initially adsorbate-free Al(111) slab with O added at an areal density of 14.5 nm⁻², recoil ejection of Al from the surface, one trajectory following a 10.19 eV push of Al directly away from the surface along its normal, 9 Al-Al and 3 Al-O bonds holding it, 0.72 Å beneath the uppermost atom, 0.83 nm² cell at 0 K by r2SCAN molecular dynamics -> net upward shift of the aluminum atom 53.35 fs into the trajectory 3.57 Å, net upward shift of the aluminum atom 64.4 fs into the trajectory 4.01 Å, net upward shift of the aluminum atom 81 fs into the trajectory 4.53 Å, net upward shift of the aluminum atom 102 fs into the trajectory 5.04 Å